r2SCAN+rVV10 predicts that an isolated GaN(0001) slab of 7 cation planes built from the P6_3mc wurtzite phase (2×2 supercell, 3 OH⁻ added on the face P points toward and 3 H⁺ on the opposite face, 1 substitutional Al_Ga per 35 Å² in the outermost cation layer of the face P points toward) (remark: not checked against measurements) has a solution energy (taking up wurtzite AlN and giving off wurtzite GaN) of -0.473 eV per Al.
r2SCAN on r2SCAN+rVV10 geometries predicts that anatase TiO$_{2}$ (101) (bulk I41/amd, free-standing slab, 6 cation layers) (2 × 1 lateral supercell, no passivation, Al_Ti ×1 and F_O ×1 per 39 Å² cell, dopants in the mid-slab layers) (remark: not checked against measurements) has a solution energy (taking up corundum and HF and giving off rutile TiO2 and H2O) of -0.395 eV per Al and an unsigned change in vacuum-level step relative to the undoped film of 0.10 eV.
one-shot HSE06 on r2SCAN+rVV10 orbitals and geometries gives a T-phase (P42/nmc) HfO$_{2}$ (101) film with 6 layers of metal ions and vacuum on both sides (indexed on a 3.6 × 3.6 × 5.2 Å cell, with 2 H2O taken up on each face, doped with 1 Al for Hf and 1 interstitial H per 45 Å² cell, dopants in the second cation layer at the face with the lower vacuum level before doping) (remark: not checked against measurements; the doped film is only metastable) a ΔE$_{sol}$(Al) (corundum + H$_{2}$O in, monoclinic HfO$_{2}$ out) of 0.465 eV per Al.
r2SCAN+rVV10 predicts that a free-standing (111) film of 6 cation layers cut from polar orthorhombic (Pca21) ZrO2 (polar axis c, with 1 × (OH⁻ added on the positive face and H⁺ added on the negative face), doped with 2 Al for Zr and 1 O vacancy per 46 Å² cell, dopants in the outermost cation layer at the polarization's negative face) (remark: not checked against measurements; includes a lasting rearrangement of the host) has an energy of solution with corundum consumed and monoclinic ZrO$_{2}$ released of 0.716 eV per Al.